First-principles data

Crystal; Space group; Functional; Result
gadolinium niobate; P2/c; DFT (r2SCAN); net magnetization 0.00 μ_B/atom
NpNa2GeO6; P42/m; r2SCAN+U; saturation magnetic polarisation J_s 0.084 T
Pd2IrPa; P4/mmm; DFT (r2SCAN); "absorption cross section per particle volume (C_abs/V) for a small sphere immersed in water, 400 to 700 nm 6.8 μm²/μm³; absorption cross section per particle volume (C_abs/V) for a small sphere immersed in water, 700 to 1350 nm 2.5 μm²/μm³"
CrAsSe; Pca21; DFT (r2SCAN); "effective DOS N_v (T = 300 K) 8.9e+19 cm⁻³; VB1–VB2 splitting in the spin channel of the VBM 0.09 eV; depth of the opposite-spin valence-band top below the VBM 0.01 eV"
Rh9VTa2; P4/mmm; DFT (r2SCAN); resistivity–mean free path product along the worst axis 13.1 ×10⁻¹⁶ Ω m²
MnRh3Ge2; P63/mmc; DFT (r2SCAN); "width of the hyperbolic region 0.00 eV; avg. Im ε_inter for λ from 800 to 2500 nm 32"
Sr6SbAs2P; P21/c; hybrid DFT (HSE06); "computed min. direct gap 1.46 eV; computed band gap including spin-orbit coupling 1.40 eV; computed minimum direct band gap with spin-orbit coupling 1.40 eV"
BaYAgO3; P21/m; DFT (r2SCAN); "number of 4d electrons per silver atom in filled states 9.7; Ag 4d-band center vs. VBM (occupied states) -2.72 eV; number of 5p electrons per barium atom in filled states 5.8; Ba 5p-band center vs. VBM (occupied states) -11.02 eV; number of 4d electrons per yttrium atom in filled states 1.2; Y 4d-band center vs. VBM (occupied states) -2.21 eV"